formula, symmetry, theory, ΔHf [eV/atom]
B3Sb2P, Cmc21, r2SCAN, 0.10